| Crystal | Space group | Theory | Remark | Result |
|---|---|---|---|---|
| Hf3NbPd8 | Immm | PBEsol | without LO-TO splitting | highest zone-center phonon 201 cm⁻¹ |
| ordered Mg1.5Zn0.5SnO4 | P-3m1 | PBEsol | - | lowest optical phonon at the zone centre (negative if imaginary) -54.57 cm⁻¹; mean electronic relative permittivity 4.100; long-wavelength refractive index (mean over directions) 2.025 |